| Formula | Symmetry | Functional | Calculated minimum direct band gap [eV] |
|---|---|---|---|
| ScGaO₃ | R32 | PBE | 3.702 |